NbMo₂Ru₉ (No. 164) / SevenNet-0 (machine-learned potential) / isotropic aggregate V_S 1.923 km s⁻¹ / elastic-constant Debye temperature T_D 265.8 K
CoNi2MgC (P4/mmm) / r²SCAN (remark: doubtful: the cells may be in different spin or electronic states, so their differences needn't come from the stated change) / density of states within about 0.4 eV of the Fermi energy 0.602 states/eV per atom / energy of mixing ΔE_mix (reference states: Co₃MgC and Ni₃MgC, both in space group Pm3̄m) 0.149 meV atom⁻¹
V₂AuC (No. 166) / r²SCAN / enthalpy of formation -0.46 eV/atom
SrZrO2Te (P4mm) / PET-OMAD-S (machine-learned potential) / V/N 20.8 Å³/atom
BSi₂As (No. 122), +0.75% biaxial strain in the (001) plane / HSE (remark: without LO-TO splitting) / ω_max(Γ) 760 cm⁻¹
NiPdAg₂O₄ (No. 10) / PBE0 / V/N 12.5 Å³/atom
In2Al2PAs3 (P-4m2), +2% biaxial strain in the (110) plane, other dimensions held / PET-MAD-S 1.6+D3(BJ) (machine-learned potential) (remark: without LO-TO splitting) / ω_max(Γ) 370 cm⁻¹
magnesium sesquicarbide (Mg₂C₃) (No. 12), +2.4% uniaxial strain along [001] / r²SCAN+D4 / V/N 10.8 Å³/atom